DFT results

Within DFT-PBEsol, μ-Nb6Co7 (space group R-3m) (+2% uniaxial strain along [0001]) is found to have a density of states N(E) averaged over approximately EF ± 0.4 eV of 1.317 states/eV per atom, an E(ε) − E(0) of 4.952 meV per atom and an axial stress under uniaxial loading (tensile positive) of 6.102 GPa.
Within r²SCAN+D3(BJ), VSeS (space group Pm) (no spin) is found to have a density of states N(E) averaged over approximately EF ± 0.4 eV of 0.674 states/eV per atom.
AlCu3GaHf2Ni (space group No. 156) was studied in SCAN, where its density of states N(E) averaged over approximately EF ± 0.4 eV equals 0.394 states/eV per atom.
CaCuRuSi2 (space group No. 5) was studied in DFT-r2SCAN, where its density of states N(E) averaged over approximately EF ± 0.4 eV equals 0.437 states/eV per atom and its total energy with respect to the I-4m2-ordered phase equals -38.01 meV per atom.